First-principles data

When Os on Ga's site in InGaZnO4 (P2/m) (Ga and Zn ordered in rows, charge +3, spin 1, about Cs symmetry) is calculated with r²SCAN on HSE06 geometries, the integrated spin density summed over all Ga sites is 0.01 electrons, the integrated spin density summed over all In sites is 0.01 electrons, the integrated spin density summed over all O sites is 0.81 electrons, the integrated spin density summed over all Os sites is 1.16 electrons and the integrated spin density summed over all Zn sites is 0.01 electrons.